Simulation summary

K2CoCl2F2 (C2/m); r²SCAN+U; effective density of valence states at 300 K 9.1e+20 per cm³; distance to the next valence band of its spin 0.35 eV; distance to the valence top of the other spin 0.34 eV
LiGdC2O6 (C2/c, No. 15); r2SCAN; effective density of valence states at 300 K 6.2e+19 per cm³; distance to the next valence band of its spin 0.19 eV; distance to the valence top of the other spin 0.14 eV